## (20-21) hexagonal Co surface [P6_3/mmc], miscut from (10-10), no reconstruction, short first interlayer spacing on the terrace, lowest-energy step-edge termination (PBEsol), minimum coordination number 8 at Co
r2SCAN+rVV10 on rescaled PBEsol geometries results
remark: not checked against measurements
surface energy γ: 2.8 J/m^2
experiment: Co (Fm-3m): mean surface energy = 1.95 J/m² (solid at melting point)

## (331) cubic TiN surface [Fm-3m], stepped surface vicinal to Ti-ended (111), unreconstructed, first excited edge termination in PBEsol at mid-range μ, 2-fold coordinated Ti as least-coordinated atom, 0.33 fewer N atoms per period than bulk and terraces
GGA-PBEsol results
remark: not checked against measurements
surface energy γ (chemical potentials midway between the pure elements' limits): 4.3 J/m^2

## a free-standing (011) film of 3 cation layers cut from non-polar orthorhombic (Pbcn) HfO2, indexed on a 4.9 × 5.7 × 5.2 Å cell, bare
one-shot HSE06 on r2SCAN+rVV10 orbitals and geometries results
remark: not checked against measurements; it may have no barrier to the lower form; only metastable
surface energy γ (mean of both faces): 1.8 J/m^2
energy difference E − E_m (m: bulk monoclinic P21/c phase): 1520.6 meV per cation

## freestanding ZrO2 membrane with (110) faces and 6 cation layers, derived from the centrosymmetric Pbcn polymorph, Miller indices referred to a 5.0 × 5.6 × 5.2 Å cell, clean surface, symmetry-constrained
LDA on r2SCAN+rVV10 geometries results
remark: not checked against measurements; the Pbcn crystal isn't quite a minimum; keeps its phase only while its symmetry is held
surface energy γ (mean of both faces): 1.6 J/m^2
energy difference E − E_m (m: bulk monoclinic P21/c phase): 513.4 meV per cation
size of the vacuum-level shift from one face to the other: 0.00 eV